Computed values

Calculations on anti-CdI2-type dititanium oxide with GFN1-xTB (tight binding) yield an electronic DOS in a window of about ±0.4 eV centered on the Fermi energy of 2.349 states/eV per atom. With PBE+D3(BJ), we obtain for a neutral selenium vacancy defect (Vac_Se) (site 1 of 3) in trigonal Pt2SSe3 (P3m1) (24-atom simulation cell) an electronic DOS in a window of about ±0.4 eV centered on the Fermi energy of 0.307 states/eV per atom.